Calculated properties

Formula & Symmetry & Case & Method & Remark & Result & observed \\
\hline
cubic Si7C & P-43m & - & r²SCAN & doubtful & DOS within ~0.2 eV of EF 0.028 states/eV per atom & - \\
trigonal Al3AsSb2 & P3m1 & - & PET-MAD-S 1.6+D3(BJ) (machine-learned potential) & - & atomic volume 26.9 Å^3/atom & - \\
monoclinic Fe3Ru3Gd2Si4 & P2/m & - & revPBE+U & - & computed band gap Eg 0.00 eV & - \\
rhombohedral Cd5S3Se2 & R3m & - & GGA-PBEsol & - & atomic volume 26.1 Å^3/atom & - \\
W2SeTe3 & P3m1 & - & rev-vdW-DF2 & - & ΔEf -0.08 eV per atom & - \\
nevskite (bismuth monoselenide) & - & - & PBE+D4 & doubtful: it includes the strain energy of another functional's geometry & ΔEf -0.34 eV per atom & formation enthalpy = -46.1 kJ/mol, or -0.2389 eV/atom (298.15 K) \\
SnGeSe2 & - & two-dimensional (2D) nanosheet & HSE06@PBE & - & computed direct gap Eg,dir 1.607 eV & - \\
orthorhombic-I HfO2 & Pbca & -0.8% biaxial strain in the (001) plane & HSE06@PBE & - & computed band gap Eg 5.86 eV & unstrained HfO2 (monoclinic, P21/c): band gap = 5.7 eV \\
tetragonal AlScYN3 & I4mm & - & PET-OMat-S (machine-learned potential) & - & atomic volume 12.0 Å^3/atom & - \\
HfZrO4 & P-4m2 & -2% biaxial strain in the (001) plane & GW (G₀W₀@PBE) & - & computed direct gap Eg,dir 6.145 eV & - \\
hexagonal Ga2Mn3Lu3Si & P-6 & (0001) biaxial strain, ε = -1% & GGA-PBEsol & - & net magnetization 0.85 μB/atom & - \\
orthorhombic TiCoLa3O8 & Cmcm & - & PBE+U & - & maximum spin magnetic moment on a single atom 2.980 Bohr magnetons & - \\
rock-salt sodium hydride & - & - & r²SCAN & - & mean clamped-ion dielectric constant 2.877; orientationally averaged refractive index in the long-wavelength limit 1.696; ne − no 0.000 & refractive index = 1.47 (at 589 nm, 298 K) \\
orthorhombic PtNa2O2 & Immm & (001) biaxial strain, ε = +1.2% & GGA-PBE & - & lowest optical-branch frequency at the BZ center (negative for an imaginary mode) 122.0 cm⁻¹ & - \\
monoclinic NiCo3C2 & Pm & - & SevenNet-0 (machine-learned potential) & without LO-TO splitting & highest Γ-point phonon frequency 616 cm⁻¹ & - \\
GeSi5N8 & I-4 & +1% biaxial strain in the (110) plane & r²SCAN & - & strain-induced change in total energy 3.256 meV atom⁻¹; average of the two in-plane principal stresses (tension taken as positive) 5.586 GPa & - \\